Simulation summary

InCuSiS₄ (I-4), for T = 300 K by r²SCAN -> cubic force at classical thermal amplitudes (% of harmonic) 18, four-phonon scattering as a percentage of all scattering of heat-carrying phonons 16, wave-like tunneling share of κ_L in percent 1
Ti3GeO (Cmcm) by r²SCAN -> ħω_p,a 3.1 eV, b-axis plasma energy 2.2 eV, ω_p (E ∥ c) 3.3 eV
PtGeO₄ (C2/m) by r2SCAN+rVV10 -> rms displacement u_rms of O along [100] at T = 298 K 0.093 Å, square root of the b-axis mean-square displacement of O at 298 K 0.066 Å, rms vibrational amplitude of oxygen in the c direction at 298 K 0.065 Å
InOF (Fddd), holes by r2SCAN + SOC -> 900 K Seebeck coefficient when doped to 1e+18 carriers per cubic centimeter 769 μV/K, 900 K Seebeck coefficient when doped to 1e+19 carriers per cubic centimeter 571 μV/K, 900 K Seebeck coefficient when doped to 1e+20 carriers per cubic centimeter 377 μV/K, 900 K Seebeck coefficient when doped to 1e+21 carriers per cubic centimeter 202 μV/K
6H-TiBaO₃, electron carriers by r2SCAN + SOC -> 900 K Seebeck coefficient when doped to 1e+18 carriers per cubic centimeter -703 μV/K, 900 K Seebeck coefficient when doped to 1e+19 carriers per cubic centimeter -506 μV/K, 900 K Seebeck coefficient when doped to 1e+20 carriers per cubic centimeter -321 μV/K, 900 K Seebeck coefficient when doped to 1e+21 carriers per cubic centimeter -189 μV/K
VAlO₄ (P6₃mc), electron carriers by r2SCAN + SOC -> 900 K Seebeck coefficient when doped to 1e+18 carriers per cubic centimeter -828 μV/K, 900 K Seebeck coefficient when doped to 1e+19 carriers per cubic centimeter -629 μV/K, 900 K Seebeck coefficient when doped to 1e+20 carriers per cubic centimeter -431 μV/K, 900 K Seebeck coefficient when doped to 1e+21 carriers per cubic centimeter -233 μV/K
spinel Sc₂MnSe₄ by r²SCAN -> mean on-site interatomic force constant (IFC) for Mn 93 N/m, mean on-site interatomic force constant (IFC) for Sc 115 N/m, mean on-site interatomic force constant (IFC) for Se 106 N/m
ZnDyCsTe₃ (Cmcm) by r2SCAN and r2SCAN+rVV10 -> high-frequency dielectric constant ε_∞ 6.13, ε_ion 5.39, refractive index 2.48, birefringence Δn 0.417, normal-incidence reflectivity from ε_∞ 0.180, high-frequency polarizability α_∞ 32.0 Å³ per formula unit